Computed values

r²SCAN run on Th2PaO6 [Immm, no. 71] finished: D_calc = 10.14 g/cm^3, E_hull (compound itself excluded from the hull) = 14 meV atom⁻¹, cohesive energy Ec = 7.98 eV/atom
r²SCAN run on rubidium tellurate [I4/mmm, no. 139] finished: cell volume per atom = 16 Å^3/atom